[DFT (r2SCAN)] amorphous oxide with a metal composition of In:Ga:Zn = 4:2:3, O atom (bonded to 3 In and 1 Zn; 2.58 Å from the defect) at an O vacancy holding one H (charge -1; as H on metal; the missing O was bonded to 1 In, 1 Ga and 2 Zn; nearest metals Zn at 1.6 Å, Ga at 1.7 Å, Zn at 2.0 Å, In at 2.6 Å and Zn at 3.2 Å) (remark: not checked against measurements; a learned potential made the glass; it may ionize in a larger cell; metals trap two of the electrons, and in HSE06 such forms are almost never as stable as charge +1; without the cell's charged background, about 0.2 eV higher per unit of positive charge; with the core hole its sign may differ): O 1s binding energy shift without final-state effects, relative to the O average in the defect-free film = -0.23 eV, O 1s BE shift (initial state only, same atom, defective minus pristine) = -0.23 eV
[DFT (r2SCAN)] amorphous In-Zn oxide (In:Zn = 2:1), O atom (bonded to 2 In and 1 Zn; 3.98 Å from the defect) at interstitial H (charge -1; as a hydroxyl; nearest metals In at 2.4 Å, In at 2.7 Å, In at 2.7 Å, In at 3.3 Å and In at 3.4 Å) (remark: not checked against measurements; a learned potential made the glass; it may ionize in a larger cell; metals trap two of the electrons, and in HSE06 such forms are almost never as stable as charge +1; without the cell's charged background, about 0.2 eV higher per unit of positive charge; with the core hole its sign may differ): O 1s binding energy shift without final-state effects, relative to the O average in the defect-free film = -0.28 eV, O 1s BE shift (initial state only, same atom, defective minus pristine) = 0.32 eV
[DFT (r2SCAN)] amorphous Ga-Zn oxide (Ga:Zn = 1:5), O atom (bonded to 3 Zn; 3.39 Å from the defect) at interstitial H (charge +1; as a hydroxyl; nearest metals Zn at 2.3 Å, Zn at 2.3 Å, Zn at 2.4 Å, Zn at 2.6 Å and Zn at 2.9 Å) (remark: not checked against measurements; a learned potential made the glass; without the cell's charged background, about 0.2 eV higher per unit of positive charge; with the core hole its sign may differ): O 1s binding energy shift without final-state effects, relative to the O average in the defect-free film = -0.18 eV, O 1s BE shift (initial state only, same atom, defective minus pristine) = 0.12 eV
[DFT (r2SCAN)] amorphous oxide with a metal composition of In:Ga:Zn = 1:4:1, O atom (of a hydroxyl; neighbours Ga at 2.02 Å (which has 5 O), Zn at 2.04 Å (3 O), In at 2.29 Å (6 O); H at 0.974 Å; 0.97 Å from the defect) at interstitial H (charge -1; as a hydroxyl; nearest metals Zn at 2.3 Å, Ga at 2.3 Å, In at 2.5 Å, Ga at 2.8 Å and Ga at 3.0 Å) (remark: not checked against measurements; a learned potential made the glass; metals trap two of the electrons, and in HSE06 such forms are almost never as stable as charge +1; without the cell's charged background, about 0.2 eV higher per unit of positive charge; with the core hole its sign may differ): O 1s binding energy shift without final-state effects, relative to the O average in the defect-free film = 0.89 eV, O 1s BE shift (initial state only, same atom, defective minus pristine) = 0.63 eV
[DFT (r2SCAN)] amorphous Ga-Zn oxide (Ga:Zn = 2:1), O atom (bonded to 2 Ga and 1 Zn; to 3 Ga and 1 Zn without the defect; 2.20 Å from the defect) at an O vacancy (charge 0; the missing O was bonded to 3 Ga; nearest metals Ga at 1.3 Å, Ga at 1.8 Å, Ga at 2.9 Å, Zn at 3.4 Å and Ga at 3.5 Å) (remark: not checked against measurements; a learned potential made the glass; includes a lasting rearrangement of the glass; with the core hole its sign may differ): O 1s binding energy shift without final-state effects, relative to the O average in the defect-free film = 0.27 eV, O 1s BE shift (initial state only, same atom, defective minus pristine) = 0.25 eV
[DFT (r2SCAN)] amorphous In-Zn-O with In:Zn = 5:1, O atom (of a hydroxyl; neighbours Zn at 2.02 Å (which has 4 O), In at 2.18 Å (6 O), In at 2.37 Å (6 O); H at 0.992 Å; 0.99 Å from the defect) at interstitial H (charge +1; as a hydroxyl; nearest metals Zn at 2.4 Å, In at 2.6 Å, In at 2.7 Å, In at 3.0 Å and In at 3.1 Å) (remark: not checked against measurements; a learned potential made the glass; without the cell's charged background, about 0.2 eV higher per unit of positive charge; with the core hole its sign may differ): O 1s binding energy shift without final-state effects, relative to the O average in the defect-free film = 0.73 eV, O 1s BE shift (initial state only, same atom, defective minus pristine) = 0.73 eV
[DFT (r2SCAN)] amorphous oxide with a metal composition of In:Ga:Zn = 3:1:1, O atom (bonded to 4 In; 3.44 Å from the defect) at interstitial H (charge +1; as a hydroxyl; nearest metals In at 2.3 Å, In at 2.6 Å, In at 2.7 Å, In at 2.9 Å and In at 3.3 Å) (remark: not checked against measurements; a learned potential made the glass; includes a lasting rearrangement of the glass; without the cell's charged background, about 0.2 eV higher per unit of positive charge; with the core hole its sign may differ): O 1s binding energy shift without final-state effects, relative to the O average in the defect-free film = -0.17 eV, O 1s BE shift (initial state only, same atom, defective minus pristine) = -0.20 eV
[DFT (r2SCAN)] amorphous In-Ga-O with In:Ga = 2:1, O atom (bonded to 3 In and 1 Ga; 2.78 Å from the defect) at interstitial H (charge -1; as a hydroxyl; nearest metals In at 2.6 Å, In at 2.6 Å, In at 2.6 Å, Ga at 2.8 Å and In at 2.9 Å) (remark: not checked against measurements; a learned potential made the glass; it may ionize in a larger cell; metals trap two of the electrons, and in HSE06 such forms are almost never as stable as charge +1; without the cell's charged background, about 0.2 eV higher per unit of positive charge; with the core hole its sign may differ): O 1s binding energy shift without final-state effects, relative to the O average in the defect-free film = 0.03 eV, O 1s BE shift (initial state only, same atom, defective minus pristine) = -0.23 eV
[DFT (r2SCAN)] amorphous-phase Ga2O3, O atom (bonded to 3 Ga; 2.72 Å from the defect) at an O vacancy with one H 2.5 Å away (charge -1; as H on metal; the missing O was bonded to 3 Ga; the metals nearest to the vacant site are Ga at 1.1 Å, Ga at 1.6 Å, Ga at 2.5 Å, Ga at 3.1 Å and Ga at 3.4 Å) (remark: not checked against measurements; a learned potential made the glass; metals trap two of the electrons; without the cell's charged background, about 0.2 eV higher per unit of positive charge; with the core hole its sign may differ): O 1s binding energy shift without final-state effects, relative to the O average in the defect-free film = 0.45 eV, O 1s BE shift (initial state only, same atom, defective minus pristine) = 0.25 eV
[DFT (r2SCAN)] amorphous Ga-Zn-O with Ga:Zn = 1:2, O atom (bonded to 1 Ga and 3 Zn; 3.82 Å from the defect) at an O vacancy holding one H (charge -1; as H on metal; the missing O was bonded to 2 Ga and 1 Zn; nearest metals Zn at 1.8 Å, Ga at 1.9 Å, Ga at 2.1 Å, Zn at 2.7 Å and Ga at 3.4 Å) (remark: not checked against measurements; a learned potential made the glass; metals trap two of the electrons, and in HSE06 such forms are almost never as stable as charge +1; without the cell's charged background, about 0.2 eV higher per unit of positive charge; with the core hole its sign may differ): O 1s binding energy shift without final-state effects, relative to the O average in the defect-free film = 0.28 eV, O 1s BE shift (initial state only, same atom, defective minus pristine) = -0.15 eV
[DFT (r2SCAN)] amorphous oxide with a metal composition of In:Ga:Zn = 2:3:1, O atom (bonded to 3 Ga; 3.44 Å from the defect) at interstitial H (charge +1; as a hydroxyl; nearest metals Ga at 2.5 Å, In at 2.6 Å, Ga at 2.7 Å, In at 2.9 Å and Ga at 2.9 Å) (remark: not checked against measurements; a learned potential made the glass; without the cell's charged background, about 0.2 eV higher per unit of positive charge; with the core hole its sign may differ): O 1s binding energy shift without final-state effects, relative to the O average in the defect-free film = 0.13 eV, O 1s BE shift (initial state only, same atom, defective minus pristine) = 0.01 eV
[DFT (r2SCAN)] amorphous In-Ga-Zn oxide (In:Ga:Zn = 2:1:3), O atom (bonded to 4 In; 3.06 Å from the defect) at an O vacancy holding one H (charge -1; as H on metal; the missing O was bonded to 2 In and 2 Zn; nearest metals Zn at 1.7 Å, In at 1.8 Å, Zn at 2.0 Å, In at 2.4 Å and In at 3.5 Å) (remark: not checked against measurements; a learned potential made the glass; it may ionize in a larger cell; metals trap two of the electrons, and in HSE06 such forms are almost never as stable as charge +1; without the cell's charged background, about 0.2 eV higher per unit of positive charge; with the core hole its sign may differ): O 1s binding energy shift without final-state effects, relative to the O average in the defect-free film = -0.01 eV, O 1s BE shift (initial state only, same atom, defective minus pristine) = -0.07 eV
[DFT (r2SCAN)] amorphous oxide with a metal composition of In:Ga:Zn = 1:2:1, O atom (bonded to 1 Ga and 2 Zn; 2.92 Å from the defect) at an O vacancy with one H 3.5 Å away (charge -1; as H on metal; the missing O was bonded to 1 In and 2 Ga; the metals nearest to the vacant site are In at 1.5 Å, Ga at 1.7 Å, In at 2.6 Å, Ga at 2.9 Å and Ga at 3.2 Å) (remark: not checked against measurements; a learned potential made the glass; metals trap two of the electrons, and in HSE06 such forms are almost never as stable as charge +1; without the cell's charged background, about 0.2 eV higher per unit of positive charge; with the core hole its sign may differ): O 1s binding energy shift without final-state effects, relative to the O average in the defect-free film = -0.27 eV, O 1s BE shift (initial state only, same atom, defective minus pristine) = -0.03 eV
[DFT (r2SCAN)] amorphous In-Zn oxide (In:Zn = 1:2), O atom (bonded to 1 In and 3 Zn; 3.88 Å from the defect) at two interstitial H from a split H2 (charge 0; as one H on metal and a hydroxyl; the metals nearest to either H are Zn at 1.6 Å, Zn at 2.4 Å, Zn at 2.4 Å, Zn at 2.5 Å and In at 2.6 Å) (remark: not checked against measurements; a learned potential made the glass; with the core hole its sign may differ): O 1s binding energy shift without final-state effects, relative to the O average in the defect-free film = 0.28 eV, O 1s BE shift (initial state only, same atom, defective minus pristine) = 0.00 eV
[DFT (r2SCAN)] amorphous In-Zn-O with In:Zn = 1:3, O atom (bonded to 1 In and 3 Zn; 3.04 Å from the defect) at interstitial H (charge -1; as H on metal; nearest metals Zn at 1.5 Å, Zn at 1.8 Å, Zn at 2.1 Å, Zn at 2.7 Å and Zn at 3.1 Å) (remark: not checked against measurements; a learned potential made the glass; usually not the lowest form at this charge; without the cell's charged background, about 0.2 eV higher per unit of positive charge; with the core hole its sign may differ): O 1s binding energy shift without final-state effects, relative to the O average in the defect-free film = 0.09 eV, O 1s BE shift (initial state only, same atom, defective minus pristine) = 0.22 eV
[DFT (r2SCAN)] amorphous Ga-Zn-O with Ga:Zn = 1:1, O atom (bonded to 2 Ga and 1 Zn; 3.19 Å from the defect) at interstitial H (charge -1; as a hydroxyl; nearest metals Zn at 2.4 Å, Zn at 2.4 Å, Zn at 2.5 Å, Zn at 2.6 Å and Ga at 2.7 Å) (remark: not checked against measurements; a learned potential made the glass; metals trap two of the electrons; includes a lasting rearrangement of the glass; without the cell's charged background, about 0.2 eV higher per unit of positive charge; with the core hole its sign may differ): O 1s binding energy shift without final-state effects, relative to the O average in the defect-free film = 0.30 eV, O 1s BE shift (initial state only, same atom, defective minus pristine) = 0.07 eV
[DFT (r2SCAN)] amorphous In-Ga oxide (In:Ga = 1:1), O atom (bonded to 3 In and 1 Ga; 3.30 Å from the defect) at an O vacancy (charge 0; the missing O was bonded to 1 In and 2 Ga; nearest metals Ga at 1.5 Å, In at 1.6 Å, Ga at 2.6 Å, Ga at 3.3 Å and In at 3.4 Å) (remark: not checked against measurements; a learned potential made the glass; with the core hole its sign may differ): O 1s binding energy shift without final-state effects, relative to the O average in the defect-free film = 0.14 eV, O 1s BE shift (initial state only, same atom, defective minus pristine) = -0.23 eV
[DFT (r2SCAN)] amorphous Ga-Zn-O with Ga:Zn = 5:1, O atom (bonded to 3 Ga; 2.65 Å from the defect) at an O vacancy (charge 0; the missing O was bonded to 3 Ga; nearest metals Ga at 1.4 Å, Ga at 1.6 Å, Ga at 2.0 Å, Ga at 2.8 Å and Zn at 3.1 Å) (remark: not checked against measurements; a learned potential made the glass; with the core hole its sign may differ): O 1s binding energy shift without final-state effects, relative to the O average in the defect-free film = 0.05 eV, O 1s BE shift (initial state only, same atom, defective minus pristine) = -0.08 eV
[DFT (r2SCAN)] amorphous In-Zn oxide (In:Zn = 1:1), O atom (bonded to 2 In and 1 Zn; 3.66 Å from the defect) at interstitial H (charge -1; as a hydroxyl; nearest metals Zn at 2.3 Å, In at 2.5 Å, Zn at 2.5 Å, Zn at 2.7 Å and In at 3.0 Å) (remark: not checked against measurements; a learned potential made the glass; it may ionize in a larger cell; metals trap two of the electrons, and in HSE06 such forms are almost never as stable as charge +1; includes a lasting rearrangement of the glass; without the cell's charged background, about 0.2 eV higher per unit of positive charge; with the core hole its sign may differ): O 1s binding energy shift without final-state effects, relative to the O average in the defect-free film = -0.52 eV, O 1s BE shift (initial state only, same atom, defective minus pristine) = 0.12 eV
[DFT (r2SCAN)] amorphous InGaZnO4 (cooled at 3 K/ps), O atom (bonded to 4 In; 3.78 Å from the defect) at an O vacancy (charge 0; the missing O was bonded to 2 In and 2 Zn; nearest metals In at 1.9 Å, In at 1.9 Å, Zn at 2.2 Å, Zn at 2.3 Å and Ga at 3.4 Å) (remark: not checked against measurements; a learned potential made the glass; with the core hole its sign may differ): O 1s binding energy shift without final-state effects, relative to the O average in the defect-free film = 0.20 eV, O 1s BE shift (initial state only, same atom, defective minus pristine) = -0.20 eV
[DFT (r2SCAN)] amorphous In-Ga-Zn oxide (In:Ga:Zn = 10:1:1), O atom (bonded to 3 In; to 4 In without the defect; 3.42 Å from the defect) at interstitial H (charge +1; as a hydroxyl; nearest metals In at 2.7 Å, In at 2.7 Å, In at 2.9 Å, Zn at 3.1 Å and In at 3.1 Å) (remark: not checked against measurements; a learned potential made the glass; without the cell's charged background, about 0.2 eV higher per unit of positive charge; with the core hole its sign may differ): O 1s binding energy shift without final-state effects, relative to the O average in the defect-free film = -0.60 eV, O 1s BE shift (initial state only, same atom, defective minus pristine) = -0.41 eV
[DFT (r2SCAN)] amorphous oxide with a metal composition of In:Ga:Zn = 1:1:2, O atom (of a hydroxyl; neighbours Zn at 1.98 Å (which has 4 O), In at 2.24 Å (6 O), In at 2.39 Å (6 O); H at 0.968 Å; 0.97 Å from the defect) at interstitial H (charge -1; as a hydroxyl; nearest metals Zn at 2.4 Å, In at 2.6 Å, In at 2.7 Å, Ga at 2.9 Å and Zn at 2.9 Å) (remark: not checked against measurements; a learned potential made the glass; it may ionize in a larger cell; metals trap two of the electrons, and in HSE06 such forms are almost never as stable as charge +1; includes a lasting rearrangement of the glass; without the cell's charged background, about 0.2 eV higher per unit of positive charge; with the core hole its sign may differ): O 1s binding energy shift without final-state effects, relative to the O average in the defect-free film = 0.81 eV, O 1s BE shift (initial state only, same atom, defective minus pristine) = 1.75 eV
[DFT (r2SCAN)] amorphous In-Ga oxide (In:Ga = 3:1), O atom (bonded to 3 In and 1 Ga; 2.75 Å from the defect) at an O vacancy with one H 3.6 Å away (charge -1; as H on metal; the missing O was bonded to 3 In and 1 Ga; the metals nearest to the vacant site are Ga at 1.3 Å, In at 1.7 Å, In at 2.6 Å, In at 2.6 Å and In at 3.7 Å) (remark: not checked against measurements; a learned potential made the glass; metals trap two of the electrons, and in HSE06 such forms are almost never as stable as charge +1; without the cell's charged background, about 0.2 eV higher per unit of positive charge; with the core hole its sign may differ): O 1s binding energy shift without final-state effects, relative to the O average in the defect-free film = 0.00 eV, O 1s BE shift (initial state only, same atom, defective minus pristine) = -0.02 eV
[DFT (r2SCAN)] amorphous oxide with a metal composition of In:Ga:Zn = 3:2:1, O atom (bonded to 1 Ga and 2 Zn; to 1 In, 1 Ga and 2 Zn without the defect; 2.84 Å from the defect) at an O vacancy holding one H (charge -1; as H on metal; the missing O was bonded to 1 In, 1 Ga and 2 Zn; nearest metals Ga at 1.8 Å, Zn at 2.1 Å, In at 2.4 Å, Zn at 2.7 Å and Ga at 3.2 Å) (remark: not checked against measurements; a learned potential made the glass; it may ionize in a larger cell; metals trap two of the electrons, and in HSE06 such forms are almost never as stable as charge +1; without the cell's charged background, about 0.2 eV higher per unit of positive charge; with the core hole its sign may differ): O 1s binding energy shift without final-state effects, relative to the O average in the defect-free film = -0.59 eV, O 1s BE shift (initial state only, same atom, defective minus pristine) = -0.03 eV